Formula	System	Theory	Remark	Result
*SiHCl₃ → *SiCl₃ + *H on C54-TiSi₂(111) (Si-terminated)	-	harmonic transition-state theory on optB88-vdW//rev-vdW-DF2	the same calculation in rev-vdW-DF2 missed its lab check on barriers; an adsorbed state has a lower form, perhaps behind a barrier; a pose with a barely broken bond is lower; an earlier saddle may be higher; only an estimate, as no saddle converged	log10 of the forward rate constant in s⁻¹ (200 °C) 11.7; log10 of the forward rate constant in s⁻¹ (300 °C) 11.7; log10 of the forward rate constant in s⁻¹ (400 °C) 11.8
the reaction MoOCl4* → MoOCl3* + Cl* on Si-terminated tetragonal MoSi2(112) precovered with 19.4 Mo per nm²	1.24 nm² cell	rev-vdW-DF2	this method missed its lab check on clean surfaces' barriers; the surface itself rearranges; the layer rearranges into a lower form than its reference; an adsorbed state may be short-lived; it may split as it lands; the saddle has no imaginary mode on a rigid slab; an earlier saddle may be higher	activation barrier from the adsorbed reactant 0.07 eV
hydrogen-passivated (2×1) reconstruction of the silicon (001) surface, outside the reaction site	reaction Cl* + H* → HCl(g) (recombinative desorption) with one atom from each of two neighbouring top atoms that aren't dimerised (SiH-Cl and GeH-H), A = 2.36 nm² per surface cell	r2SCAN+rVV10	-	zero-point correction to the activation barrier -0.09 eV; zero-point correction to the reaction energy (to the separated products) -0.06 eV
amorphous HfO₂ film surface with an areal OH density of 6.7/nm²	reaction O-H* + HfCp2Me2 → O-Hf(C5H5)Me2* + CpH (HfCp2Me2 = bis(cyclopentadienyl)dimethylhafnium) at a full inhibitor layer of aniline (bound by aniline + OH* → C6H6N* + H2O; 4.2 per nm²), less one molecule per cell,, A = 1.19 nm² per cell	r2SCAN+rVV10	not checked against measurements; a surface atom is drawn up, over an unknown barrier; an unconfirmed saddle; one patch of a glass that a learned potential made	transition-state energy (relative to the separated reactants) 2.00 eV; activation barrier (from the adsorbed state) 2.79 eV; shift of the transition-state energy by the inhibitor (inhibited less uninhibited surface, each at its best site) 2.03 eV
amorphous In-Ga-Zn-O (In:Ga:Zn = 10:1:1)	12 O atoms (those within 4 Å of the defect) at an O vacancy holding one H (charge -1; as H on metal; the missing O was bonded to 2 In and 1 Ga; nearest metals Ga at 2.0 Å, In at 2.7 Å, In at 3.0 Å, In at 3.1 Å and In at 3.4 Å)	r²SCAN	not checked against measurements; a learned potential made the glass; it may ionize in a larger cell; metals trap two of the electrons, and in HSE06 such forms are almost never as stable as charge +1; includes a lasting rearrangement of the glass; without the cell's charged background, about 0.2 eV higher per unit of positive charge	mean initial-state O 1s binding-energy shift (relative to the same atoms without the defect) 0.21 eV
amorphous InGaZnO4 of low density (5.24 g/cm³)	O atom (bonded to 2 Ga and 2 Zn; 3.37 Å from the defect) at interstitial H (charge -1; as a hydroxyl; nearest metals Zn at 2.4 Å, Zn at 2.4 Å, Ga at 2.7 Å, In at 3.0 Å and Zn at 3.4 Å)	r²SCAN	not checked against measurements; a learned potential made the glass; metals trap two of the electrons, and in HSE06 such forms are almost never as stable as charge +1; includes a lasting rearrangement of the glass; without the cell's charged background, about 0.2 eV higher per unit of positive charge; with the core hole its sign may differ	initial-state O 1s binding-energy shift (relative to its element's mean in the defect-free film) 0.19 eV; initial-state O 1s binding-energy shift (relative to the same atom without the defect) -0.16 eV
gaseous MoO2Cl(py)	name: chlorodioxo(pyridine)molybdenum	ωB97M-V//ωB97X-D3(BJ)	not checked against measurements; spin-contaminated	adiabatic electron affinity 1.58 eV
monoclinic (P21/c) HfO2 with Mg on 3.12% of the cation sites and compensating vacancies on 1.56% of the O sites	clamped to the polar phase's (111) plane at -2% biaxial strain, in its own lowest orientation, one quasi-random Hf31MgO63 cell	HSE06 on r2SCAN+rVV10 geometries	not checked against measurements; the monoclinic phase is strongly distorted	highest filled level relative to the polar Pca21 film's (aligned at the anions) 0.00 eV; lowest empty level relative to the polar Pca21 film's (aligned at the anions) 0.25 eV